Computed values

| Compound | System | Theory | Average length of the bonds undergoing the stretching vibration [Å] | k_∥ (Cartesian, interatomic, along the bond) [eV/Å²] | H-bond contact distance between H and O [Å] |
|---|---|---|---|---|---|
| Q³ α-cristobalite SiO2(101) surface (4.9 SiOH nm⁻²) | band of the O-H stretch of hydrogen-bonded OH bonded to Hf (one mode per cell) at the reacting site before the step O-Hf(C5H5)(NMe2)(OH)* + H2O → O-Hf(C5H5)(OH)2* + HNMe2 (earlier: HfCp(NMe2)3 binds at O-H and loses NMe2 as HNMe2, then H2O replaces the grafted group's NMe2 with OH, releasing HNMe2), supercell cross-section 1.6 nm² | r2SCAN+rVV10 | 0.968 | 46.3 | 2.02 |